Simulation summary

Crystal	Case	Theory	Remark	Length of the new Ga-F bond in the product [Å]
GaAs(110), with one OH on each top Ga and one H on each top As	etch step *Ga + *OH + HF(g) → *Ga-F + H2O(g) (HF turning OH into H2O), 1.35 nm^2 surface supercell	r2SCAN+rVV10	the surface is metastable, as it has a lower form	1.79